Calculated properties

[LAK on r2SCAN geometries] a-InGaZnO4 obtained at a quenching rate of 270 K ps⁻¹, O atom (bonded to 2 In and 2 Ga at 1.85 to 2.31 Å), defect-free, quenched sample 5 (remark: such values missed their lab check; a learned potential made the glass): quadrupole coupling C_Q of ¹⁷O = 2.51 MHz
[r2SCAN+rVV10] (Sr, Sn) co-doped layered hexagonal GaN with 8.33% Sr and 8.33% Sn on the cation sites, layers held flat, stress-free, one quasi-random Ga40Sr4Sn4N48 cell (remark: not checked against measurements): energy relative to the wurtzite phase = 423.2 meV per formula unit
[HSE06] alpha-Al2O3 in R-3c, As on Al's site, charge +1, spin 1/2, about C3 symmetry, nucleus: O with 3 Al at 1.89 to 2.02 Å and 1 As at 2.00 Å, 2.0 Å from the atom with the most spin, mean of 3 alike (remark: this charge is never the stable one): principal ¹⁷O hyperfine value (smallest in size) = -30.2 MHz, principal ¹⁷O hyperfine value (middle in size) = -30.3 MHz, principal ¹⁷O hyperfine value (largest in size) = -72.8 MHz, core-polarization part of the isotropic ¹⁷O hyperfine coupling = 11.0 MHz
[r²SCAN] amorphous phase of In-Ga-Zn-O with 2:1:1 cation stoichiometry, Zn atom (bonded to 4 O; 3.65 Å from the defect) at interstitial H (charge +1; as a hydroxyl; nearest metals Zn at 2.5 Å, In at 2.7 Å, In at 2.8 Å, In at 3.2 Å and In at 3.2 Å) (remark: not checked against measurements; a learned potential made the glass; without the cell's charged background, about 0.2 eV higher per unit of positive charge; with the core hole its sign may differ): initial-state Zn 1s binding-energy shift (relative to its element's mean in the defect-free film) = 0.08 eV, initial-state Zn 1s binding-energy shift (relative to the same atom without the defect) = 0.28 eV